Task: estimate the PBE+D3(BJ) result for TaNbW2S4Se4 (space group P-6m2).
Answer: cell length a 3.290 Å, c-axis length 24.64 Å, volumetric mass density 7.803 g/cm³ and ⟨d_NN⟩ 2.501 Å